Calculated properties

PBEsol gives Nb4Ni in C2/m (on the lattice of Nb4Pd) an average DOS within approximately ±0.2 eV of the Fermi level of 1.007 states/eV per atom. When NaLiS (P4/nmm) is measured, a = 4.026, c = 6.495 Å (anti-PbFCl). HSE06 gives NaLiS in P4/nmm, No. 129 a unit cell dimension a of 4.016 Å, a c-axis length of 6.493 Å, a crystal density of 1.966 g/cm3 and an average nearest-neighbor distance of 2.572 Å. In experiments on Cd2GeO4 (amorphous), the optical gap is 3.4 eV. PBEsol predicts that Cd2GeO4 in I-42m has a computed band gap Eg of 1.36 eV. r2SCAN gives Si4GeSn3 in Pmm2 (+0.8% biaxial strain in the (010) plane) an average DOS within approximately ±0.2 eV of the Fermi level of 0.019 states/eV per atom, an E_strained − E_unstrained of 1.552 meV per atom and a mean in-plane stress σ∥ (positive = tensile) of 1.191 GPa. PET-OMat-S (machine-learned potential) predicts that MoTaC2 in P6_3/mmc, No. 194 has a K0 of 321 GPa. Measurements on unstrained AlN (2H, P63mc) find a band gap of 6.2 eV (300 K). PBE0 gives wurtzite AlN in P63mc (-2.25% biaxial strain in the (11-20) plane, other dimensions held) a computed minimum direct energy gap of 6.710 eV. HSE03 gives Zr2AuAg in Cmmm, No. 65 (lattice parameters set to Zr2AuZn values) a lowest zone-center optical phonon frequency (negative if imaginary) of 84.49 cm⁻¹. r2SCAN+SOC predicts that ScAu2Ga4 in R-3m, No. 166 has a ΔHf of -0.43 eV per atom.